Calculated properties

We ran CCSD(T)//ωB97X-D3(BJ) on gaseous Ru(CO)(CNMe) (name: carbonyl(methyl isocyanide)ruthenium) (remark: not checked against measurements; lacks the spin-orbit correction) and found that its vertical detachment energy of the anion is 1.93 eV.

When polar orthorhombic (Pca21) ZrO2 with Se on 6.25% of the anion sites (stress-free, Zr32O60Se4 cell) is calculated with HSE (remark: not checked against measurements), the B_H is 174 GPa and the G_H is 81 GPa.

When a pair of neutral Li and I atoms in vacuum (lowest electronic state found, relative to the separate atoms) is calculated with scalar-relativistic Hartree-Fock (remark: not checked against measurements), the V(r = 0.1 Å) is 10571.0 eV, the V(r = 0.125 Å) is 7313.9 eV, the V(r = 0.15 Å) is 5351.7 eV, the V(r = 0.2 Å) is 3184.8 eV, the V(r = 0.25 Å) is 2027.1 eV and the V(r = 0.3 Å) is 1346.5 eV.

We ran r2SCAN on HSE06 geometries on the H interstitial in alpha-quartz O2Si (space group P3_221, trigonal) (charge 0, spin 1/2, about C2 symmetry, nucleus: O with 2 Si at 1.61 Å, 2.72 Å from the atom with the most spin, mean of 2 alike) (remark: this charge is never the stable one) and found that its ¹⁷O quadrupolar coupling constant C_Q is -5.24 MHz and its spin density integrated over the atom's Voronoi cell is 0.009 electrons.

We ran ωB97M-V/SMD//B3LYP-D4 on the aqueous reaction of H3PO4 with Si(NH2)2F–NHSiH3 (a molecular model of silicon nitride) to cleave the Si–N linkage (no further explicit waters, etchant at 1 mol/L, associative path) (remark: this method missed its lab check; probably overstates the barrier, as another protonated group would leave first; ωB97M-V's Si-N barriers are far below those from measured etch rates) and found that its Gibbs free energy barrier at 25 °C (largest rise from the reactants or any preceding minimum, including off-path minima) is 52.2 kJ/mol and its log10 of the reaction rate per bond in 1/s from the Eyring equation at 25 °C with 1 M etchant is 3.7.

We ran r²SCAN on Cu (space group Fm-3m) (remark: not checked against measurements) and found that its area-normalized bulk ballistic conductance G_bal/A along [110] at 300 K is 1.17 ×10¹⁵ S/m².

We ran B2GP-PLYP-D3(BJ)//ωB97X-D3(BJ) on the gas-phase dissociation AlMe(OSiMe3) → AlMe + OSiMe3 (remark: not checked against measurements) and found that its bond strength (BDE, 0 K) is 4.34 eV.

We ran PBEsol + Boltzmann transport with electron-phonon scattering on hcp Cd (space group P6_3/mmc, hexagonal) and found that its electron-phonon resistivity at 295 K along [100] is 7.15 μΩ·cm, its phonon-limited electrical resistivity along c at 295 K is 9.49 μΩ·cm, its electron-phonon resistivity ρ_e-ph at 295 K (inverse of the orientationally averaged conductivity) is 7.79 μΩ·cm and its phonon-limited electron mean free path at 295 K, calculated as ρλ divided by the phonon-limited resistivity is 15.5 nm.

We ran r²SCAN on an In atom (neighbours O at 2.05, 2.13, 2.17 and 2.20 Å; H at 1.82 Å; nearest metal In at 3.24 Å; 1.82 Å from the defect) at interstitial H (charge -1; as H on metal; nearest metals In at 1.8 Å, In at 2.0 Å, In at 2.5 Å, In at 3.3 Å and In at 3.7 Å) in amorphous In2O3 (remark: such values missed their lab check, which had only other elements; a learned potential made the glass; usually not the lowest form at this charge; the sign means little, as η is near 1) and found that its QCC C_Q for In-115 is -132 MHz and its η_Q is 0.91.

When the reaction N-H* + Ru(EtCp)2 → N-Ru(EtCp)* + EtCpH (Ru(EtCp)2 = bis(ethylcyclopentadienyl)ruthenium) at a full inhibitor layer of butyltrihydroxysilane (bound by Si(nBu)(OH)3 + NH2* → SiC4H11O3* + NH3; 3.4 per nm²), less one molecule per cell, on amorphous Si3N4 with 4.3 NH2 and 4.3 NH per nm² (1.16 nm² cell, gas at 10 Pa) is calculated with transition-state theory on rev-vdW-DF2//r2SCAN+rVV10 (remark: not checked against measurements; an unconfirmed saddle; its edge-sharing tetrahedra may be unusually reactive; one patch of a glass that a learned potential made; the reference layer relaxed to a lower form; the slab has a lower form; with estimated vibrations), the log10 of the forward rate constant from the adsorbed state (s⁻¹) at 250 °C is -20.5.

We ran r2SCAN+rVV10 on polar orthorhombic (Pca21) HfO2 with Ba on 6.25% of the cation sites and compensating vacancies on 3.12% of the O sites ((001) film at 0% biaxial strain, one quasi-random Hf30Ba2O62 cell) and found that its mean Z* of Ba is 2.86 e, its mean Z* of Hf is 5.16 e and its mean Z* of O is -2.59 e.

We ran r²SCAN on F occupying the oxygen site in amorphous 2:1:2 In-Ga-Zn oxide (charge -1, as a fluoride ion, with two electrons trapped near it, with F bonded to Zn at 2.17 Å, In at 2.23 Å, In at 2.37 Å) (remark: a learned potential made the glass; in a larger cell the conduction band may take its electrons) and found that its highest harmonic LVM wavenumber of the defect in a rigid host is 293 cm⁻¹ and its Bader effective charge of that F is -0.80 e.

We ran r²SCAN on an O atom (bonded to 3 Ga; 1.55 Å from the defect) at interstitial H (charge +1; as a hydroxyl; nearest metals In at 2.4 Å, Ga at 2.5 Å, Ga at 2.6 Å, Ga at 2.8 Å and Ga at 3.0 Å) in amorphous In-Ga-Zn oxide (In:Ga:Zn = 1:4:1) (remark: such values missed their lab check; a learned potential made the glass) and found that its ¹⁷O quadrupole coupling constant (C_Q) is -3.54 MHz and its η_Q is 0.60.

We ran HSE on interstitial Si in HfZrO4 (space group P21) (an ordered alloy, with the pure elements as reservoirs) (remark: a lower state may be missing; the guest may have taken a host atom's site; not checked against measurements) and found that its defect formation energy ΔH_D,q (q = -4, E_F = E_V) is 26.13 eV.

When sphalerite-type GaN with Mg and Si occupying 25% and 25% of the cation sublattice, respectively (stress-free, one quasi-random Ga24Mg12Si12N48 cell) is calculated with r2SCAN+rVV10, the mean net Bader charge of Ga is 1.64 e, the mean net Bader charge of Si is 3.13 e, the mean net Bader charge of Mg is 1.69 e and the mean net Bader charge of N is -2.03 e.

When a missing Si atom in SiTi (space group Pnma, orthorhombic) is calculated with r2SCAN + defect scattering theory (remark: not checked against measurements; only the initial slope, as a whole at.% may add far less), the Tr(Δρ_0)/(3c) (c → 0) is 138 μΩ cm per at.%, the residual resistivity increase per at.% of defects along [100], dilute limit is 146 μΩ cm per at.%, the Δρ_0,b/c in the dilute limit is 149 μΩ cm per at.% and the specific residual resistivity along the c axis (dilute limit) is 119 μΩ cm per at.%.

When a Zn atom (bonded to 5 O; to 4 O without the defect; 2.54 Å from the defect) at interstitial H (charge +1; as a hydroxyl; nearest metals In at 2.5 Å, Zn at 2.5 Å, Zn at 2.5 Å, Ga at 2.7 Å and Ga at 3.0 Å) in a-InGaZnO (In:Ga:Zn = 3:1:2) is calculated with HSE06 on r2SCAN geometries (remark: such values missed their lab check; a learned potential made the glass), the electric quadrupole interaction constant C_Q(⁶⁷Zn) is -10.8 MHz.

We ran RPBE//rev-vdW-DF2 on CH3N(C)CH2CH2N(C)CH3(ads) → CH3N(C)CH2CH2N(C)CH2(ads) + H(ads) on CoAl(110) with mixed Al/Co termination and found that its E_TS − E_IS, with the adsorbed reactant as initial state is 1.51 eV.

We ran r2SCAN+rVV10//rev-vdW-DF2 on F adsorbed on the Al-terminated γ-TiAl(110) surface (remark: the same calculation in rev-vdW-DF2 missed its lab check; the slab's lower magnetic state isn't used) and found that its surface binding energy of the adsorbate, E_b (negative if bound) is -5.18 eV and its formation energy referenced to gas-phase HF and H2 is -1.51 eV.

When the fragmentation of adsorbed CH3CH(CH3)NC(CH2)NCH(CH3)CH3 into CH3CH(CH3)NCCH2 and CH3CH(CH3)N adspecies on Si-terminated NiSi2(111) is calculated with rev-vdW-DF2, the C–N distance in the transition state, breaking bond is 2.29 Å, the rigid-slab imaginary frequency at the first-order saddle point, given as a positive number is 110 cm⁻¹, the Q_ads^TS (Bader, net) is -2.24 e and the zero-point vibrational energy correction to the forward reaction barrier is -0.06 eV.

When Al/Ni-terminated NiAl(110) with one Ni atom 4.2 Å below the surface replaced by Sn is calculated with rev-vdW-DF2, the Sn height above the topmost atoms of the clean surface is -4.02 Å, the Sn off-centering distance is 0.13 Å, the minimum Sn–Al interatomic distance is 2.65 Å, the minimum Sn–Ni interatomic distance is 2.76 Å, the Bader effective charge of Sn is -1.06 e and the maximum host-atom displacement Δr_max is 0.34 Å.

We ran r²SCAN on an O atom (bonded to 2 In and 1 Ga; 3.98 Å from the defect) at an O vacancy holding one H (charge -1; as H on metal; the missing O was bonded to 2 In and 1 Ga; nearest metals In at 1.7 Å, In at 1.8 Å, In at 2.1 Å, In at 3.0 Å and In at 3.6 Å) in a-InGaZnO (In:Ga:Zn = 4:1:1) (remark: not checked against measurements; a learned potential made the glass; it may ionize in a larger cell; metals trap two of the electrons, and in HSE06 such forms are almost never as stable as charge +1; without the cell's charged background, about 0.2 eV higher per unit of positive charge; with the core hole its sign may differ) and found that its initial-state O 1s core-level binding energy shift relative to the O average in the defect-free film is -0.17 eV and its ΔE_B(O 1s, initial state) with respect to the same site in the defect-free cell is -0.22 eV.

We ran RPBE//rev-vdW-DF2 on the surface reaction SiCl3F(a) → SiCl2F(a) + Cl(a) on the Si termination of hexagonal MoSi2(10-11) and found that its apparent activation energy relative to the gas-phase reactant is 1.23 eV.

We ran r2SCAN + T-matrix and Boltzmann transport on a F-on-C substitution in 4H-CSi (4H polytype, hexagonal (h) C site, charge +3, no free-carrier scattering, 1e20 defects/cm³) (remark: this method missed its lab check on dopants that give free carriers; the defect's scattering is probably a little low; rough, as a distortion around the defect is nearly unstable) and found that its average phonon-defect scattering rate at 2 THz due to force-constant changes only is 0.75 ns⁻¹, its average phonon-defect scattering rate at 3 THz due to force-constant changes only is 7.8 ns⁻¹, its average phonon-defect scattering rate at 4 THz due to force-constant changes only is 230 ns⁻¹, its average phonon-defect scattering rate at 6 THz due to force-constant changes only is 82 ns⁻¹, its average phonon-defect scattering rate at 8 THz due to force-constant changes only is 66 ns⁻¹ and its average phonon-defect scattering rate at 12 THz due to force-constant changes only is 72 ns⁻¹.

When Mg (space group I4/mmm, tetragonal) ((001) top surface, current in that plane and perpendicular to [100], single crystal with fully diffuse surfaces) is calculated with r2SCAN + a Boltzmann size-effect model (remark: in this method it relaxed into a higher symmetry; the lattice has imaginary phonons at 295 K in one or more functionals), the resistivity at 295 K for a film thickness of 5 nm is 9.99 μΩ·cm, the resistivity at 295 K for a film thickness of 10 nm is 7.11 μΩ·cm and the resistivity at 295 K for a film thickness of 20 nm is 5.33 μΩ·cm.

When a Zn atom (with a share of the trapped electrons; neighbours O at 1.90, 1.93, 1.97 and 2.24 Å; nearest metal Ga at 3.19 Å; 2.46 Å from the defect) at an O vacancy (charge 0; the missing O was bonded to 2 In and 2 Zn; nearest metals In at 1.8 Å, In at 2.2 Å, Zn at 2.5 Å and Zn at 2.6 Å) in amorphous InGaZnO4 of low density (5.24 g/cm³) is calculated with HSE06 on r2SCAN geometries (remark: such values missed their lab check; a learned potential made the glass), the electric quadrupole interaction constant C_Q(⁶⁷Zn) is 32.2 MHz and the η_Q is 0.42.

When splitting of SiCl2(CH3)2* into co-products SiCl2CH3* and CH3* on the (0001) face of ruthenium is calculated with harmonic transition-state theory on RPBE//rev-vdW-DF2 (remark: the path may rise further; only an estimate, as no saddle converged; further bonds break past the saddle; the reactant is unbound in this method, so this means little), the 200 °C forward rate constant, log10(k/s⁻¹) is 8.0, the 300 °C forward rate constant, log10(k/s⁻¹) is 8.7 and the 400 °C forward rate constant, log10(k/s⁻¹) is 9.2.

When a pair of neutral Xe and Os atoms in vacuum (lowest electronic state found, spin-unrestricted) is calculated with scalar-relativistic CCSD(T) (remark: unlike r2SCAN's), the number of unpaired electrons (n_α − n_β) at r = 1.2 Å is 0.00.

We ran HSE06 on r2SCAN+rVV10 geometries on As-doped 2H-MoS2 (P63/mmc, 6.25% of S sites substituted, 2.3×10²¹ cm⁻³) (bulk layered crystal, periodic array of neutral dopants, at the undoped r2SCAN+rVV10 lattice, no spin-orbit coupling) (remark: not checked against measurements; the band is ill-defined at some k-points; the mass is rough, as the band is strongly mixed) and found that its band velocity renormalization v/v_undoped at the Fermi surface (corrected for Brillouin-zone folding) is 0.96.

When the clean α-Al2O3(0001) surface is calculated with HSE06 ΔSCF on r2SCAN+rVV10 geometries, the BE(O 1s) relative to E_vac for interior atoms ~3 Å beneath the surface (single-line experimental calibration) is 535.24 eV.

We ran optB88-vdW//rev-vdW-DF2 on the reaction Mo(CH2CHCH2)Cp(CO)2* → Mo(CH2CHCH)Cp(CO)2* + H* on Mo(110) precovered with 4.6 H per nm² (1.75 nm² cell) (remark: the same calculation in rev-vdW-DF2 missed its lab check on clean surfaces' barriers; a bond is so stretched that an adsorbate may be little more than its pieces; an adsorbed state may be short-lived) and found that its E_TS − E_IS, with the adsorbed reactant as initial state is 0.61 eV.

When the ligand transfer F* + SiCl4 → Cl* + SiFCl3, which hands Cl to a top Zr atom (originally bonded to 5 F and 3 O) on fluorinated monoclinic ZrO2(-111), with 18.0 F per nm² (1.33 nm² cell) is calculated with rev-vdW-DF2//r2SCAN+rVV10 (remark: r2SCAN+rVV10 missed its lab check on barriers; a higher saddle may lie on the way; the starting site has a lower form; the surface is metastable, as it has a lower form), the E(TS) − E(adsorbed state) is 1.04 eV, the transition-state energy relative to the separated reactants is 0.69 eV and the reverse barrier from the adsorbed products is 0.49 eV.